Task: estimate the r2SCAN result for a Zn atom (bonded to 4 O; 3.84 Å from the defect) at an O vacancy (charge 0; the missing O was bonded to 2 Ga and 3 Zn; nearest metals Zn at 1.7 Å, Ga at 1.7 Å, Ga at 2.3 Å, Zn at 2.4 Å and Zn at 2.5 Å) in amorphous InGaZnO4 of low density (5.53 g/cm³) (remark: not checked against measurements; a learned potential made the glass; with the core hole its sign may differ).
Answer: initial-state zinc 1s core-electron binding energy minus its mean value in the film without defects -0.14 eV and initial-state contribution to the Zn 1s binding energy shift, referenced to the same atom with no defect present 0.17 eV